r²SCAN predicts that LaAu4 (I4/mmm, #139) has a calculated density of 14.16 g/cc, an energy above the convex hull of competing phases of 30 meV per atom, a cohesive energy of 4.13 eV atom⁻¹ and a DOS at EF of 0.31 per eV per atom.
r²SCAN+rVV10 predicts that ZnAlSbTe (R3m, #160) has a calculated density of 4.89 g/cc, an energy above the convex hull of competing phases of 137 meV per atom and a cohesive energy of 2.93 eV atom⁻¹.
r²SCAN+U gives Ba7W16O48Te (P1, #1) a calculated density of 7.18 g/cc and an energy above the convex hull of competing phases of 116 meV per atom.
r²SCAN predicts that La2PtO4 (Cmce) has a calculated density of 8.35 g/cc, an energy above the convex hull of competing phases of 36 meV per atom and a cohesive energy of 6.37 eV atom⁻¹.
r²SCAN+rVV10 predicts that (NO2)2(S3O10) (Cc) has a calculated density of 2.32 g/cc, an energy above the convex hull of competing phases of -44 meV per atom and a cohesive energy of 3.95 eV atom⁻¹.
r²SCAN+rVV10 predicts that HfSn2Se4 (R-3m, #166) has a calculated density of 6.15 g/cc, an energy above the convex hull of competing phases of 70 meV per atom, a cohesive energy of 4.36 eV atom⁻¹ and a DOS at EF of 0.12 per eV per atom.
HSEsol gives Cs16Ag7Nd8SnBr48 (Fm-3m) a calculated density of 4.52 g/cc and an energy above the convex hull of competing phases of 57 meV per atom.
r²SCAN+rVV10 predicts that NbBS (R-3m) has a calculated density of 5.33 g/cc, an energy above the convex hull of competing phases of 18 meV per atom, a cohesive energy of 6.44 eV atom⁻¹ and a DOS at EF of 0.19 per eV per atom.